Relaxed structures from a DFT study of these cases:
- bis(cyclopentadienyl)cobalt adsorbed on a full inhibitor layer of (dimethylamino)trimethylsilane (bound by SiMe3(NMe2) → SiC5H14N* + ½ H2; 1.9 per nm²) on bare Ru(0001)
- the reaction CoCp2 → C10H9Co* + H* (by C-H scission; CoCp2 = bis(cyclopentadienyl)cobalt) at a full inhibitor layer of (dimethylamino)trimethylsilane (bound by SiMe3(NMe2) → SiC5H14N* + ½ H2; 1.9 per nm²) on bare Ru(0001)
- the reaction [C5H14NSi]* + CoCp2 → C5H5* + [C5H14NSi]Co(C5H5)* (CoCp2 = bis(cyclopentadienyl)cobalt) at a full inhibitor layer of (dimethylamino)trimethylsilane (bound by SiMe3(NMe2) → SiC5H14N* + ½ H2; 1.9 per nm²) on bare Ru(0001)
- bis(cyclopentadienyl)cobalt adsorbed on a full inhibitor layer of (dimethylamino)trimethylsilane (bound by SiMe3(NMe2) → SiC5H14N* + ½ H2; 1.9 per nm²), less one molecule per cell, on bare Ru(0001)
- the reaction CoCp2 → C10H9Co* + H* (by C-H scission; CoCp2 = bis(cyclopentadienyl)cobalt) at a full inhibitor layer of (dimethylamino)trimethylsilane (bound by SiMe3(NMe2) → SiC5H14N* + ½ H2; 1.9 per nm²), less one molecule per cell, on bare Ru(0001)

They can include metastable forms and reference structures, such as a clean host or a free molecule. Learned potentials proposed many of the starting structures, and made any amorphous part.

A slab (C25CoH52N3Ru100Si3, net moment 0.9 μB), relaxed in r2SCAN+rVV10 with the first 50 atoms held:
184
Lattice="13.485 0 0 -6.7425 11.6784 0 0 0 27.5" pbc="T T F"
Ru 0 1.557 6
Ru 2.697 1.557 6
Ru 5.394 1.557 6
Ru 8.091 1.557 6
Ru 10.788 1.557 6
Ru -1.349 3.893 6
Ru 1.348 3.893 6
Ru 4.045 3.893 6
Ru 6.742 3.893 6
Ru 9.439 3.893 6
Ru -2.697 6.229 6
Ru 0 6.229 6
Ru 2.697 6.229 6
Ru 5.394 6.229 6
Ru 8.091 6.229 6
Ru -4.046 8.564 6
Ru -1.349 8.564 6
Ru 1.348 8.564 6
Ru 4.045 8.564 6
Ru 6.742 8.564 6
Ru -5.394 10.9 6
Ru -2.697 10.9 6
Ru 0 10.9 6
Ru 2.697 10.9 6
Ru 5.394 10.9 6
Ru 1.348 0.779 8.126
Ru 4.045 0.779 8.126
Ru 6.742 0.779 8.126
Ru 9.439 0.779 8.126
Ru 12.136 0.779 8.126
Ru 0 3.114 8.126
Ru 2.697 3.114 8.126
Ru 5.394 3.114 8.126
Ru 8.091 3.114 8.126
Ru 10.788 3.114 8.126
Ru -1.349 5.45 8.126
Ru 1.348 5.45 8.126
Ru 4.045 5.45 8.126
Ru 6.742 5.45 8.126
Ru 9.439 5.45 8.126
Ru -2.697 7.786 8.126
Ru 0 7.786 8.126
Ru 2.697 7.786 8.126
Ru 5.394 7.786 8.126
Ru 8.091 7.786 8.126
Ru -4.046 10.121 8.126
Ru -1.349 10.121 8.126
Ru 1.348 10.121 8.126
Ru 4.045 10.121 8.126
Ru 6.742 10.121 8.126
Ru 5.404 1.566 10.247
Ru 1.348 3.886 10.237
Ru 4.048 3.899 10.24
Ru -2.696 6.225 10.25
Ru -4.056 8.565 10.238
Ru -1.341 8.564 10.246
Ru 4.036 8.566 10.245
Ru 6.737 8.563 10.249
Ru -5.379 10.898 10.204
Ru -2.688 10.894 10.232
Ru 0.012 1.553 10.264
Ru 2.681 1.55 10.266
Ru 8.091 1.559 10.253
Ru 10.788 1.558 10.26
Ru -1.338 3.891 10.258
Ru 6.741 3.901 10.254
Ru 9.442 3.893 10.26
Ru -0.002 6.222 10.25
Ru 2.697 6.235 10.257
Ru 5.398 6.218 10.266
Ru 8.073 6.227 10.257
Ru 1.348 8.57 10.262
Ru 0.01 10.889 10.252
Ru 2.691 10.891 10.262
Ru 5.393 10.907 10.258
Ru 4.065 0.808 12.287
Ru 6.727 0.813 12.275
Ru 9.471 0.798 12.295
Ru 12.081 0.782 12.309
Ru 2.739 3.109 12.285
Ru 5.372 3.083 12.288
Ru 8.104 3.086 12.295
Ru 10.773 3.112 12.301
Ru 9.464 5.435 12.282
Ru -1.385 5.465 12.282
Ru 1.367 5.468 12.288
Ru 4.018 5.453 12.284
Ru 8.124 7.745 12.341
Ru -2.693 7.794 12.273
Ru -0.002 7.76 12.308
Ru 2.713 7.77 12.288
Ru 5.367 7.792 12.304
Ru -4.035 10.115 12.327
Ru -1.389 10.14 12.334
Ru 4.06 10.133 12.287
Ru 6.731 10.112 12.312
Ru 0.004 3.162 12.395
Ru 6.728 5.414 12.404
Ru 1.349 10.136 12.399
Ru 1.343 0.808 12.498
C -5.308 10.843 13.743
H 7.118 10.328 14.043
C 8.605 7.5 14.424
H 4.944 7.966 14.438
C -1.694 10.372 14.446
H 0.197 7.299 14.451
N 0.189 3.356 14.597
H 0.94 5.336 14.574
H 9.424 6.786 14.625
H 9.121 0.407 14.71
Si 0.79 1.614 14.654
H 7.475 3.321 14.702
H 2.185 4.068 14.694
N 6.686 5.281 14.717
N 1.31 10.259 14.704
H -4.868 10.79 14.748
H -1.843 11.423 14.738
H 7.353 0.587 14.785
H 4.577 5.501 14.839
H -4.543 8.462 14.83
H -2.592 9.826 14.772
H 11.625 2.985 14.948
H 5.16 3.827 14.867
H 8.688 4.594 14.934
H 2.427 8.471 14.926
H 3.388 9.959 14.897
C 1.18 4.35 15.013
H -1.394 4.692 14.98
H 11.977 0.6 15.084
C 1.457 11.661 15.137
C 7.67 4.289 15.191
C 5.368 4.845 15.219
C -1.077 3.678 15.261
Si 7.122 6.926 15.339
C 5.585 7.987 15.341
C 2.454 9.512 15.26
Si -0.276 9.636 15.344
C -0.227 7.774 15.355
H 3.116 2.165 15.49
H -1.242 7.38 15.466
H 5.852 9.034 15.5
C 12.915 0.733 15.636
C 2.235 1.657 15.887
H 6.523 11.417 15.925
H 9.401 2.297 16.011
H 2.538 0.634 16.125
H 1.175 4.472 16.107
H 8.257 0.057 16.231
H 0.38 7.408 16.191
H 4.933 7.673 16.165
H 7.593 4.144 16.277
H 5.345 4.846 16.321
H -0.965 3.628 16.353
H 2.457 9.545 16.361
H 12.693 1.285 16.554
H 1.939 2.139 16.826
C 9.865 2.38 16.982
C 7.511 6.778 17.182
C -0.358 10.12 17.167
H 9.902 4.584 17.33
H -0.573 11.182 17.3
H 8.381 6.159 17.405
H 7.731 7.786 17.55
H 10.179 0.264 17.604
H 6.323 1.999 17.583
H -1.185 9.566 17.621
C 10.122 3.59 17.688
H 0.546 9.873 17.732
C 10.268 1.317 17.823
H 6.663 6.409 17.766
C 6.788 2.182 18.54
H 6.879 4.41 18.647
Co 8.868 2.443 18.833
C 10.803 3.278 18.911
C 10.868 1.875 19.008
C 7.099 3.453 19.094
H 7.309 0.139 19.262
C 7.327 1.206 19.417
H 11.129 3.989 19.655
H 11.272 1.307 19.832
C 7.718 3.259 20.376
C 7.865 1.873 20.572
H 8.056 4.042 21.038
H 8.338 1.39 21.414

A slab (C25CoH52N3Ru100Si3, net moment 0.9 μB), relaxed in r2SCAN+rVV10 with the first 50 atoms held:
184
Lattice="13.485 0 0 -6.7425 11.6784 0 0 0 27.5" pbc="T T F"
Ru 0 1.557 6
Ru 2.697 1.557 6
Ru 5.394 1.557 6
Ru 8.091 1.557 6
Ru 10.788 1.557 6
Ru -1.349 3.893 6
Ru 1.348 3.893 6
Ru 4.045 3.893 6
Ru 6.742 3.893 6
Ru 9.439 3.893 6
Ru -2.697 6.229 6
Ru 0 6.229 6
Ru 2.697 6.229 6
Ru 5.394 6.229 6
Ru 8.091 6.229 6
Ru -4.046 8.564 6
Ru -1.349 8.564 6
Ru 1.348 8.564 6
Ru 4.045 8.564 6
Ru 6.742 8.564 6
Ru -5.394 10.9 6
Ru -2.697 10.9 6
Ru 0 10.9 6
Ru 2.697 10.9 6
Ru 5.394 10.9 6
Ru 1.348 0.779 8.126
Ru 4.045 0.779 8.126
Ru 6.742 0.779 8.126
Ru 9.439 0.779 8.126
Ru 12.136 0.779 8.126
Ru 0 3.114 8.126
Ru 2.697 3.114 8.126
Ru 5.394 3.114 8.126
Ru 8.091 3.114 8.126
Ru 10.788 3.114 8.126
Ru -1.349 5.45 8.126
Ru 1.348 5.45 8.126
Ru 4.045 5.45 8.126
Ru 6.742 5.45 8.126
Ru 9.439 5.45 8.126
Ru -2.697 7.786 8.126
Ru 0 7.786 8.126
Ru 2.697 7.786 8.126
Ru 5.394 7.786 8.126
Ru 8.091 7.786 8.126
Ru -4.046 10.121 8.126
Ru -1.349 10.121 8.126
Ru 1.348 10.121 8.126
Ru 4.045 10.121 8.126
Ru 6.742 10.121 8.126
Ru 0.003 1.569 10.248
Ru 2.695 1.564 10.247
Ru 10.784 1.553 10.249
Ru 4.05 3.901 10.249
Ru 9.442 3.892 10.25
Ru 0.003 6.22 10.249
Ru 8.079 6.227 10.248
Ru 4.035 8.565 10.247
Ru 6.738 8.562 10.248
Ru 5.398 1.563 10.255
Ru 8.088 1.562 10.25
Ru -1.335 3.892 10.256
Ru 1.343 3.889 10.26
Ru 6.739 3.903 10.256
Ru -2.693 6.222 10.254
Ru 2.697 6.227 10.259
Ru 5.401 6.224 10.263
Ru -4.057 8.556 10.25
Ru -1.342 8.562 10.252
Ru 1.347 8.571 10.263
Ru -5.395 10.915 10.252
Ru -2.683 10.894 10.252
Ru 0.01 10.89 10.252
Ru 2.689 10.89 10.258
Ru 5.386 10.9 10.252
Ru 1.343 0.749 12.332
Ru 12.104 0.75 12.273
Ru 4.06 0.801 12.282
Ru 6.735 0.819 12.279
Ru 9.459 0.794 12.288
Ru 2.731 3.129 12.307
Ru 5.393 3.093 12.291
Ru 8.097 3.086 12.291
Ru 10.76 3.124 12.288
Ru 9.478 5.432 12.275
Ru -1.365 5.457 12.29
Ru 1.374 5.465 12.295
Ru 4.014 5.457 12.295
Ru 0.005 7.748 12.312
Ru -2.686 7.764 12.284
Ru 2.702 7.753 12.291
Ru 5.37 7.801 12.311
Ru 8.13 7.794 12.326
Ru -4.044 10.121 12.276
Ru -1.37 10.141 12.336
Ru 4.06 10.133 12.287
Ru 6.723 10.127 12.28
Ru -0.015 3.102 12.397
Ru 6.763 5.44 12.397
Ru 1.349 10.135 12.402
C 1.264 0.3 14.423
H 4.91 7.86 14.403
C 8.583 7.946 14.413
C -1.691 10.391 14.44
H 0.221 7.304 14.513
H 11.198 3.029 14.618
H 2.929 3.522 14.582
H 9.176 0.399 14.664
N -0.166 2.978 14.693
H 7.866 3.544 14.707
N 6.893 5.427 14.693
H -3.935 7.503 14.7
N 1.329 10.267 14.7
H -6.314 11.315 14.699
H -1.828 11.445 14.727
H 7.418 0.61 14.825
H 11.893 1.397 14.767
H 8.957 4.938 14.848
H -4.896 8.991 14.763
H -2.586 9.848 14.782
H -4.553 11.491 14.772
H 5.521 3.845 14.945
H -0.891 4.95 14.857
H 4.78 5.448 14.857
H 2.402 8.448 14.907
H 3.398 9.914 14.885
H 0.87 4.81 14.981
C 12.003 2.44 15.089
C 1.524 11.666 15.132
C 7.982 4.543 15.155
C 2.456 9.485 15.248
Si 1.139 1.888 15.348
C -0.075 4.337 15.259
C 5.635 4.892 15.252
Si 7.2 7.116 15.298
C 5.588 8.053 15.262
H 5.781 9.129 15.274
C 2.723 2.868 15.447
C -0.212 7.803 15.399
Si -0.264 9.668 15.354
H 3.57 2.179 15.528
H -1.228 7.413 15.514
H 4.978 7.806 16.137
H 8.386 0.05 16.222
H 11.865 2.497 16.178
H 7.961 4.434 16.249
H 2.719 3.516 16.331
H 0.388 7.468 16.253
H 2.463 9.506 16.349
H -0.173 4.312 16.355
H 5.631 4.945 16.351
H 3.241 6.054 16.542
C 0.668 1.509 17.139
C 7.626 6.961 17.132
H -0.21 0.863 17.21
C -0.343 10.193 17.164
H 8.609 6.518 17.303
H -0.491 11.268 17.288
H 1.503 0.963 17.589
H 4.808 3.117 17.583
C 3.012 6.281 17.573
H 7.65 7.971 17.553
H -1.207 9.695 17.614
H 0.487 2.399 17.75
H 6.886 6.391 17.702
H 0.535 9.896 17.745
H 1.104 5.155 17.903
C 1.875 5.795 18.303
H 4.739 7.513 18.262
C 3.79 7.042 18.467
C 4.63 3.394 18.61
H 2.626 2.478 19.019
H 6.396 4.642 19.135
Co 3.577 5.109 19.23
C 3.461 3.062 19.376
C 5.457 4.194 19.419
C 1.898 6.349 19.614
C 3.116 7.056 19.74
H 1.177 6.169 20.396
H 3.476 7.549 20.63
C 3.615 3.579 20.69
C 4.807 4.346 20.695
H 2.903 3.497 21.496
H 5.189 4.92 21.526

A slab (C25CoH52N3Ru100Si3, net moment 0.9 μB), relaxed in r2SCAN+rVV10 with the first 50 atoms held:
184
Lattice="13.485 0 0 -6.7425 11.6784 0 0 0 27.5" pbc="T T F"
Ru 0 1.557 6
Ru 2.697 1.557 6
Ru 5.394 1.557 6
Ru 8.091 1.557 6
Ru 10.788 1.557 6
Ru -1.349 3.893 6
Ru 1.348 3.893 6
Ru 4.045 3.893 6
Ru 6.742 3.893 6
Ru 9.439 3.893 6
Ru -2.697 6.229 6
Ru 0 6.229 6
Ru 2.697 6.229 6
Ru 5.394 6.229 6
Ru 8.091 6.229 6
Ru -4.046 8.564 6
Ru -1.349 8.564 6
Ru 1.348 8.564 6
Ru 4.045 8.564 6
Ru 6.742 8.564 6
Ru -5.394 10.9 6
Ru -2.697 10.9 6
Ru 0 10.9 6
Ru 2.697 10.9 6
Ru 5.394 10.9 6
Ru 1.348 0.779 8.126
Ru 4.045 0.779 8.126
Ru 6.742 0.779 8.126
Ru 9.439 0.779 8.126
Ru 12.136 0.779 8.126
Ru 0 3.114 8.126
Ru 2.697 3.114 8.126
Ru 5.394 3.114 8.126
Ru 8.091 3.114 8.126
Ru 10.788 3.114 8.126
Ru -1.349 5.45 8.126
Ru 1.348 5.45 8.126
Ru 4.045 5.45 8.126
Ru 6.742 5.45 8.126
Ru 9.439 5.45 8.126
Ru -2.697 7.786 8.126
Ru 0 7.786 8.126
Ru 2.697 7.786 8.126
Ru 5.394 7.786 8.126
Ru 8.091 7.786 8.126
Ru -4.046 10.121 8.126
Ru -1.349 10.121 8.126
Ru 1.348 10.121 8.126
Ru 4.045 10.121 8.126
Ru 6.742 10.121 8.126
Ru 0.003 1.569 10.249
Ru 2.695 1.564 10.248
Ru 10.784 1.553 10.249
Ru 4.05 3.901 10.249
Ru 0.004 6.22 10.249
Ru 8.079 6.226 10.248
Ru -4.057 8.556 10.25
Ru 4.035 8.565 10.247
Ru 6.738 8.562 10.248
Ru 5.398 1.563 10.254
Ru 8.088 1.562 10.251
Ru -1.336 3.892 10.256
Ru 1.343 3.889 10.26
Ru 6.739 3.904 10.256
Ru 9.442 3.892 10.25
Ru -2.693 6.222 10.254
Ru 2.697 6.227 10.258
Ru 5.4 6.224 10.263
Ru -1.342 8.562 10.252
Ru 1.347 8.571 10.263
Ru -5.395 10.915 10.252
Ru -2.683 10.894 10.253
Ru 0.01 10.89 10.252
Ru 2.689 10.89 10.257
Ru 5.386 10.9 10.252
Ru 1.343 0.749 12.332
Ru 4.06 0.802 12.282
Ru 6.735 0.819 12.279
Ru 9.459 0.794 12.289
Ru 12.105 0.75 12.273
Ru 2.73 3.129 12.307
Ru 5.393 3.094 12.291
Ru 8.097 3.086 12.291
Ru 10.76 3.124 12.288
Ru 9.478 5.432 12.275
Ru -1.365 5.457 12.289
Ru 1.374 5.466 12.294
Ru 4.014 5.457 12.295
Ru 0.004 7.749 12.312
Ru -2.686 7.764 12.284
Ru 2.703 7.753 12.291
Ru 5.369 7.801 12.31
Ru 8.129 7.795 12.326
Ru -4.045 10.121 12.276
Ru -1.37 10.142 12.336
Ru 4.061 10.133 12.287
Ru 6.723 10.126 12.28
Ru -0.014 3.103 12.397
Ru 6.763 5.442 12.398
Ru 1.35 10.136 12.402
C 1.266 0.305 14.425
H 4.915 7.863 14.414
C 8.586 7.949 14.412
C -1.686 10.396 14.44
H 0.222 7.305 14.507
H 11.2 3.028 14.62
H 2.93 3.534 14.576
H 9.188 0.39 14.667
N -0.164 2.981 14.693
H 7.869 3.547 14.707
N 6.896 5.43 14.695
H -3.931 7.508 14.698
N 1.333 10.263 14.701
H -6.313 11.321 14.702
H -1.819 11.451 14.727
H 7.432 0.608 14.83
H 11.899 1.398 14.77
H 8.961 4.941 14.845
H -4.893 8.995 14.761
H -2.583 9.857 14.784
H -4.551 11.496 14.772
H 5.523 3.849 14.945
H -0.89 4.953 14.859
H 4.783 5.452 14.862
H 2.4 8.44 14.904
H 3.401 9.902 14.885
H 0.872 4.813 14.983
C 12.007 2.441 15.091
C 1.535 11.66 15.135
C 7.986 4.546 15.154
C 2.458 9.477 15.247
Si 1.144 1.895 15.347
C -0.073 4.34 15.26
C 5.639 4.895 15.254
Si 7.206 7.118 15.301
C 5.593 8.056 15.272
H 5.789 9.132 15.281
C 2.729 2.874 15.439
C -0.216 7.804 15.393
Si -0.261 9.668 15.354
H 3.576 2.185 15.511
H -1.233 7.416 15.5
H 4.988 7.812 16.149
H 8.398 0.042 16.226
H 11.871 2.498 16.18
H 7.969 4.437 16.248
H 0.379 7.462 16.248
H 2.729 3.518 16.326
H 2.464 9.495 16.348
H -0.171 4.313 16.356
H 5.636 4.944 16.354
H 3.23 6.071 16.543
C 0.682 1.522 17.141
C 7.642 6.963 17.132
H -0.195 0.875 17.221
C -0.335 10.19 17.165
H 8.633 6.535 17.295
H -0.478 11.265 17.292
H 1.521 0.977 17.585
H 4.797 3.075 17.588
C 3.002 6.281 17.578
H 7.653 7.972 17.556
H -1.201 9.695 17.616
H 6.915 6.38 17.705
H 0.543 9.888 17.743
H 0.507 2.414 17.75
H 1.088 5.198 17.905
C 1.879 5.822 18.292
H 4.774 7.472 18.276
C 3.821 7.017 18.501
C 4.615 3.355 18.613
H 2.631 2.453 19.049
H 6.377 4.648 19.107
Co 3.598 5.105 19.232
C 3.478 3.034 19.378
C 5.442 4.207 19.417
C 1.977 6.309 19.644
C 3.141 7.106 19.749
H 1.266 6.114 20.433
H 3.503 7.598 20.637
C 3.628 3.636 20.679
C 4.871 4.306 20.72
H 2.912 3.571 21.484
H 5.267 4.874 21.547

A slab (C25CoH52N3Ru100Si3, net moment 0.9 μB), relaxed in r2SCAN+rVV10 with the first 50 atoms held:
184
Lattice="13.485 0 0 -6.7425 11.6784 0 0 0 27.5" pbc="T T F"
Ru 0 1.557 6
Ru 2.697 1.557 6
Ru 5.394 1.557 6
Ru 8.091 1.557 6
Ru 10.788 1.557 6
Ru -1.349 3.893 6
Ru 1.348 3.893 6
Ru 4.045 3.893 6
Ru 6.742 3.893 6
Ru 9.439 3.893 6
Ru -2.697 6.229 6
Ru 0 6.229 6
Ru 2.697 6.229 6
Ru 5.394 6.229 6
Ru 8.091 6.229 6
Ru -4.046 8.564 6
Ru -1.349 8.564 6
Ru 1.348 8.564 6
Ru 4.045 8.564 6
Ru 6.742 8.564 6
Ru -5.394 10.9 6
Ru -2.697 10.9 6
Ru 0 10.9 6
Ru 2.697 10.9 6
Ru 5.394 10.9 6
Ru 1.348 0.779 8.126
Ru 4.045 0.779 8.126
Ru 6.742 0.779 8.126
Ru 9.439 0.779 8.126
Ru 12.136 0.779 8.126
Ru 0 3.114 8.126
Ru 2.697 3.114 8.126
Ru 5.394 3.114 8.126
Ru 8.091 3.114 8.126
Ru 10.788 3.114 8.126
Ru -1.349 5.45 8.126
Ru 1.348 5.45 8.126
Ru 4.045 5.45 8.126
Ru 6.742 5.45 8.126
Ru 9.439 5.45 8.126
Ru -2.697 7.786 8.126
Ru 0 7.786 8.126
Ru 2.697 7.786 8.126
Ru 5.394 7.786 8.126
Ru 8.091 7.786 8.126
Ru -4.046 10.121 8.126
Ru -1.349 10.121 8.126
Ru 1.348 10.121 8.126
Ru 4.045 10.121 8.126
Ru 6.742 10.121 8.126
Ru 2.692 1.566 10.239
Ru 5.396 1.571 10.243
Ru 8.098 1.558 10.247
Ru 10.782 1.559 10.249
Ru 4.046 3.892 10.25
Ru 9.441 3.889 10.249
Ru -2.685 6.221 10.245
Ru 8.078 6.23 10.25
Ru -1.337 8.562 10.241
Ru 6.734 8.558 10.241
Ru 0.007 10.888 10.249
Ru 5.383 10.893 10.245
Ru 0.008 1.567 10.251
Ru -1.338 3.887 10.254
Ru 1.347 3.885 10.262
Ru 6.741 3.903 10.254
Ru 0 6.228 10.25
Ru 2.698 6.226 10.258
Ru 5.403 6.231 10.264
Ru -4.057 8.57 10.252
Ru 1.343 8.569 10.262
Ru 4.045 8.565 10.252
Ru -5.383 10.907 10.253
Ru -2.698 10.886 10.251
Ru 2.688 10.894 10.257
Ru 12.125 0.746 12.294
Ru 1.304 0.757 12.339
Ru 4.042 0.77 12.3
Ru 6.725 0.803 12.292
Ru 9.448 0.802 12.293
Ru 2.721 3.12 12.296
Ru 5.358 3.135 12.286
Ru 8.114 3.091 12.29
Ru 10.762 3.105 12.29
Ru 4.028 5.444 12.299
Ru -1.312 5.465 12.288
Ru 1.358 5.47 12.296
Ru 9.477 5.457 12.291
Ru -2.695 7.797 12.301
Ru -0.006 7.759 12.295
Ru 2.716 7.766 12.296
Ru 5.373 7.801 12.298
Ru 8.139 7.759 12.337
Ru -4.047 10.12 12.3
Ru 4.043 10.086 12.29
Ru 6.757 10.113 12.302
Ru -1.348 10.172 12.336
Ru 0.005 3.143 12.41
Ru 6.721 5.435 12.411
Ru 1.37 10.093 12.412
C 0.025 0.212 14.026
C 9.243 6.933 14.025
C -1.187 11.576 14.009
H 12.37 0.436 14.146
H 6.339 0.757 14.138
H 9.618 5.835 14.144
H 4.636 0.369 14.43
H -3.39 7.503 14.455
H 6.836 10.864 14.455
N 0.005 3.086 14.749
N 6.83 5.411 14.734
H 6.715 3.308 14.799
H 8.371 3.94 14.813
H -1.69 4.336 14.839
N 1.264 10.082 14.753
H 8.728 0.399 14.913
H 11.418 2.606 14.869
H 0.512 5.123 14.94
H 1.036 7.975 14.9
H 6.151 8.577 14.943
H 3.232 10.822 14.886
H 3.037 2 15.031
H 1.897 4.026 14.966
H 4.858 4.712 15.005
H 5.012 6.473 15.003
H -1.271 8.101 15.033
H 2.702 8.558 14.996
C -1.366 3.366 15.233
C 7.356 4.106 15.192
Si 0.592 1.45 15.291
C 0.867 4.15 15.304
C 5.486 5.548 15.334
Si 7.884 6.786 15.29
C 1.669 8.77 15.299
Si -0.437 10.457 15.287
C 2.236 11.073 15.268
H 2.737 0.419 15.746
C 2.403 1.463 15.741
C 6.867 8.29 15.718
C -1.403 8.927 15.735
H -2.463 9.204 15.711
H 7.559 9.129 15.85
H 2.627 6.251 16.075
H -1.402 3.399 16.331
H 7.363 4.043 16.289
H 0.831 4.154 16.404
H 5.543 5.534 16.431
H 1.612 8.764 16.399
H 2.264 11.069 16.367
H 2.55 1.866 16.748
H 6.337 8.132 16.662
H -1.166 8.593 16.749
H 6.861 0.743 16.765
H 12.124 0.905 16.788
H 9.391 5.452 16.803
C -0.284 1.038 16.909
C 8.691 6.282 16.916
C -0.328 11.433 16.896
C 3.013 6.176 17.083
H -0.429 6.411 17.203
H 0.124 0.094 17.283
H 9.259 7.138 17.294
H -1.346 11.578 17.27
H 2.988 3.962 17.446
H 3.504 8.299 17.601
H -0.118 1.791 17.685
H 7.961 6.013 17.684
H 0.232 10.909 17.676
C 3.223 4.951 17.804
C 3.503 7.256 17.873
C -0.088 6.4 18.229
H -0.154 4.215 18.738
H 0.228 8.572 18.683
Co 1.88 6.232 18.782
C 0.042 5.23 19.047
C 0.239 7.545 19.015
C 3.723 5.286 19.075
C 3.864 6.719 19.131
H 3.936 4.6 19.881
H 4.213 7.28 19.984
C 0.567 5.64 20.288
C 0.706 7.074 20.262
H 0.833 4.998 21.113
H 1.088 7.681 21.069

A slab (C15H42N3Ru100Si3), relaxed in r2SCAN+rVV10 with the first 50 atoms held:
163
Lattice="13.485 0 0 -6.7425 11.6784 0 0 0 25" pbc="T T F"
Ru 0 1.557 6
Ru 2.697 1.557 6
Ru 5.394 1.557 6
Ru 8.091 1.557 6
Ru 10.788 1.557 6
Ru -1.349 3.893 6
Ru 1.348 3.893 6
Ru 4.045 3.893 6
Ru 6.742 3.893 6
Ru 9.439 3.893 6
Ru -2.697 6.229 6
Ru 0 6.229 6
Ru 2.697 6.229 6
Ru 5.394 6.229 6
Ru 8.091 6.229 6
Ru -4.046 8.564 6
Ru -1.349 8.564 6
Ru 1.348 8.564 6
Ru 4.045 8.564 6
Ru 6.742 8.564 6
Ru -5.394 10.9 6
Ru -2.697 10.9 6
Ru 0 10.9 6
Ru 2.697 10.9 6
Ru 5.394 10.9 6
Ru 1.348 0.779 8.126
Ru 4.045 0.779 8.126
Ru 6.742 0.779 8.126
Ru 9.439 0.779 8.126
Ru 12.136 0.779 8.126
Ru 0 3.114 8.126
Ru 2.697 3.114 8.126
Ru 5.394 3.114 8.126
Ru 8.091 3.114 8.126
Ru 10.788 3.114 8.126
Ru -1.349 5.45 8.126
Ru 1.348 5.45 8.126
Ru 4.045 5.45 8.126
Ru 6.742 5.45 8.126
Ru 9.439 5.45 8.126
Ru -2.697 7.786 8.126
Ru 0 7.786 8.126
Ru 2.697 7.786 8.126
Ru 5.394 7.786 8.126
Ru 8.091 7.786 8.126
Ru -4.046 10.121 8.126
Ru -1.349 10.121 8.126
Ru 1.348 10.121 8.126
Ru 4.045 10.121 8.126
Ru 6.742 10.121 8.126
Ru 2.695 1.565 10.24
Ru 5.397 1.569 10.246
Ru 4.047 3.892 10.249
Ru 9.44 3.888 10.25
Ru -2.687 6.22 10.246
Ru -0.001 6.228 10.25
Ru -1.339 8.561 10.24
Ru 4.045 8.567 10.249
Ru 6.735 8.559 10.24
Ru 5.384 10.896 10.246
Ru 0.008 1.568 10.251
Ru 8.095 1.559 10.25
Ru 10.783 1.56 10.251
Ru -1.338 3.887 10.254
Ru 1.347 3.885 10.26
Ru 6.742 3.904 10.255
Ru 2.697 6.227 10.256
Ru 5.402 6.232 10.26
Ru 8.078 6.23 10.252
Ru -4.058 8.57 10.253
Ru 1.342 8.569 10.26
Ru -5.382 10.908 10.253
Ru -2.696 10.885 10.254
Ru 0.006 10.887 10.252
Ru 2.688 10.895 10.254
Ru 1.307 0.757 12.338
Ru 4.036 0.771 12.298
Ru 6.724 0.798 12.298
Ru 9.447 0.806 12.293
Ru 12.129 0.751 12.296
Ru 2.722 3.119 12.294
Ru 5.362 3.129 12.287
Ru 8.112 3.093 12.293
Ru 10.761 3.108 12.292
Ru 4.027 5.442 12.294
Ru -1.316 5.465 12.287
Ru 1.355 5.473 12.293
Ru 9.469 5.454 12.296
Ru -2.697 7.797 12.301
Ru -0.006 7.761 12.295
Ru 2.716 7.767 12.292
Ru 5.373 7.805 12.293
Ru 8.135 7.758 12.338
Ru -4.045 10.12 12.3
Ru 4.049 10.089 12.286
Ru 6.757 10.114 12.301
Ru -1.346 10.169 12.341
Ru 0.009 3.148 12.41
Ru 6.707 5.442 12.409
Ru 1.381 10.092 12.41
C 0.042 0.241 14.037
C 9.211 6.916 14.038
C -1.15 11.514 14.043
H 12.39 0.475 14.156
H 6.361 0.705 14.16
H 9.581 5.816 14.157
H 4.677 0.288 14.48
H -3.422 7.485 14.472
H 6.848 10.897 14.469
N 0.027 3.119 14.75
N 6.723 5.465 14.748
N 1.356 10.096 14.749
H 6.488 3.372 14.838
H -1.67 4.366 14.842
H 3.278 10.956 14.835
H 8.7 0.456 14.868
H 11.442 2.636 14.877
H 8.175 3.912 14.867
H 1.918 4.07 14.944
H 4.707 4.874 14.935
H 0.526 5.16 14.935
H 4.953 6.625 14.947
H -1.128 8.022 14.947
H 1.25 7.982 14.947
H 2.884 8.655 14.934
H 3.059 1.994 14.955
H 6.178 8.648 14.963
C -1.343 3.397 15.237
C 7.167 4.138 15.231
C 2.274 11.151 15.231
Si 0.62 1.487 15.297
C 0.892 4.19 15.294
C 5.363 5.676 15.294
Si 7.842 6.792 15.296
C 1.861 8.816 15.294
Si -0.354 10.389 15.297
C 2.435 1.527 15.722
C 6.903 8.346 15.723
C -1.217 8.789 15.72
H 2.766 0.487 15.821
H -2.283 9.015 15.832
H 7.639 9.153 15.807
H -1.375 3.433 16.334
H 7.157 4.09 16.329
H 2.323 11.166 16.328
H 0.871 4.192 16.394
H 5.373 5.655 16.395
H 1.876 8.834 16.395
H 2.6 2.028 16.681
H 6.399 8.244 16.689
H -0.853 8.391 16.672
H 6.877 0.66 16.81
H 12.165 0.935 16.801
H 9.287 5.382 16.796
C -0.243 1.075 16.919
C 8.629 6.245 16.917
C -0.283 11.336 16.923
H 0.17 0.134 17.294
H 9.239 7.07 17.296
H -1.307 11.449 17.295
H -0.08 1.832 17.692
H 7.891 6.006 17.689
H 0.286 10.814 17.697
